First-principles data

At the DFT-HSE06 level, Pd dopant on the interfacial Ti site of the TiSi(010)/Si(110) contact (1.59×10¹⁴ atoms/cm²) (remark: another sort of site lies lower; a nearly equal site gives another shift; the contact is strongly strained; an idealized interface; the same calculation in r2SCAN failed its lab check) shows an energy relative to the main interface site (in place of Si, in the first atomic layer of Si) of -0.83 eV, an energy relative to the main interface site (in place of Ti, in the second atomic layer of TiSi) of -0.02 eV and an energy relative to the main interface site (in place of Ti, in the interior of TiSi) of 0.80 eV.